Simulation summary

| Crystal | System | Functional | Remark | Adsorption energy (negative if bound) [eV] |
|---|---|---|---|---|
| AlCl3 adsorbed on α-cristobalite SiO2(101) with 4.9 Si-CH3 per nm² | coverage 0.61 per nm², intact | HSE06-D3//r2SCAN+rVV10 | not checked against measurements; counts from the monomer, though the vapour can be largely dimers | -0.90 |